Calculated properties

1. In substituting for one Mo atom 2.3 Å beneath the stepped Mo(321) surface: RPBE on rescaled rev-vdW-DF2 geometries (remark: the same calculation in rev-vdW-DF2 missed its lab check on pure metals) substitution energy (In taken from gaseous InH3 minus 3/2 H2, Mo returned to solid Mo) -0.33 eV, segregation energy (from the like site 4.0 Å deep, negative if this site is favored) 0.25 eV
2. cobalt disilicide (CoSi2), (1 5 3) facet, fluorite structure, unreconstructed, terrace ending in a whole Si-Co-Si layer, vicinal to (111), second lowest-energy edge termination in PBEsol at midway chemical potentials, whose least coordinated atom is Si with 5 neighbours, stoichiometric: GGA-PBEsol (remark: not checked against measurements) work function 4.98 eV
3. InGaZnO4 (amorphous, 6.9 surface OH per nm²), C atom (in C10H14InO4; bonded to 3 H and C; one of 4 alike) of the adsorbed product of the step O-H* + In(acac)3 → O-In(acac)2* + Hacac, coverage 0.86 per nm²: HSE06 ΔSCF on r2SCAN+rVV10 geometries (remark: its lab check passed, but had no case like this; one small patch, and a learned potential made the glass; the surface is metastable, as it has a lower form; the product may have lower forms) core-level C 1s binding energy (from the vacuum level of the adsorbate-free surface, calibrated to one measured line) 289.95 eV
4. amorphous indium gallium zinc oxide with an atomic ratio of In:Ga:Zn = 1:1:2, In atom (neighbours O at 2.13, 2.14, 2.30, 2.33 and 2.35 Å; nearest metal Zn at 2.92 Å; 2.11 Å from the defect) with the most spin in its sphere at an O vacancy (charge +1; the missing O was bonded to 2 In and 2 Zn; nearest metals Zn at 2.0 Å, In at 2.1 Å, In at 2.3 Å, Zn at 2.4 Å and In at 3.2 Å): r2SCAN meta-GGA (remark: not checked against measurements; a learned potential made the glass; this method's Ga and In couplings were 30 to 70% too small in two measured radicals; the isotropic part lacks core polarization; this form is never the stable one in HSE06) isotropic ¹¹⁵In hyperfine coupling 2286 MHz, principal ¹¹⁵In hyperfine value (smallest in size) 2234 MHz, principal ¹¹⁵In hyperfine value (middle in size) 2236 MHz, principal ¹¹⁵In hyperfine value (largest in size) 2389 MHz
5. orthorhombic Pca2_1 ZrO2 doped with Sn on 6.25% of the cation sites, with uncompensated vacancies on 3.12% of the O sites, stress-free, one quasi-random Zr30Sn2O62 cell, uniform polarization reversal with the polar and spacer layers swapping roles: DFT-LDA (remark: not checked against measurements) switching barrier 54.1 meV per formula unit, energy of the reversed state relative to the start, with the dopants left in place 44.9 meV per formula unit, spontaneous polarization (half the charge switched along c) 51.4 μC/cm²
6. fully passivated Ge(100)-2×1 with one OH on each dimer atom along one side of the row and one H on each along the other, band of the antisymmetric C-H stretch of CH3 bonded to N (the lower in wavenumber of 2 such; 9 modes per cell) at the reacting site after the step O-H* + Hf(NMe2)4 → O-Hf(NMe2)3* + HNMe2, 1.3 nm² cell: GGA-PBEsol (remark: the product may have lower forms) mean length of the stretching bonds 1.111 Å
7. electron-impact ion-pair formation from gas-phase TaHF3 giving TaF3⁺ and H⁻: CCSD(T)//ωB97X-D3(BJ) (remark: not checked against measurements) thermochemical threshold energy at 0 K 10.06 eV
8. bare Ru(0001) slab, C atom (in C2H6NSi; bonded to 3 H and N; one of 2 alike) of reacted SiH3(NMe2) (split into C2H6NSi (on Ru) and 3 × H (on Ru)), coverage 0.99 per nm²: r2SCAN ΔSCF on r2SCAN+rVV10 geometries (remark: not checked against measurements; other products may be lower; the hole is probably overscreened in this small cell; a charge-transfer final state, so the main line may lie higher) core-level C 1s binding-energy shift (relative to C bonded to 3 H and N in gaseous SiH3(NMe2), after adding the adsorbate-free surface's work function) -0.71 eV, final-state (screening) part of the C 1s shift (relative to C bonded to 3 H and N in gaseous SiH3(NMe2), after adding the adsorbate-free surface's work function) -1.74 eV
9. β-phase Si3N4(0001) covered by 6.0 OH and 6.0 NH per nm², reaction O-H* + Mo(C6H6)2 → O-Mo(C6H6)(C6H6·H)*, 1.50 nm² cell, gas at 10 Pa: transition-state theory on ωB97M-V//r2SCAN+rVV10 (remark: r2SCAN+rVV10 missed its lab check on sticking probabilities; a lower path may exist; the slab has a lower form) Arrhenius activation energy of the reaction from the adsorbed state (250 °C) 1.70 eV, log10 of the rate constant of the reaction from the adsorbed state in s⁻¹ (250 °C) -3.8, log10 of the reverse rate constant in s⁻¹ (250 °C) 2.3
10. Cu(111) (clean surface), reaction benzaldehyde → C7H5O* + H* (by C-H scission), 0.88 nm² cell: optB88-vdW//r2SCAN+rVV10 (remark: r2SCAN+rVV10 missed its lab check on barriers) activation barrier (from the adsorbed state) 0.73 eV, transition-state energy (relative to the separated reactants) 0.34 eV
11. Pt (Fm-3m), free-standing 1.48 nm diameter [100] nanowire, 45 atoms per repeat: RPBE on rescaled PBEsol geometries (remark: not checked against measurements) excess energy over the bulk crystal (0 K) 0.457 eV/atom, excess energy per nominal surface area (0 K) 1.74 J/m²
12. an intermediate of the gas-phase ligand exchange NbBr5 + AlI3 → NbBr4I + AlBrI2, singlet, with both the old and the new bonds: ωB97X-D3(BJ) Nb-Br distance (bond that the reaction breaks) 2.74 Å, Nb-Br Mayer bond order (bond that the reaction breaks) 0.61, Al-I distance (bond that the reaction breaks) 2.57 Å, Al-I Mayer bond order (bond that the reaction breaks) 0.73, Nb-I distance (bond that the reaction forms) 2.89 Å, Nb-I Mayer bond order (bond that the reaction forms) 0.74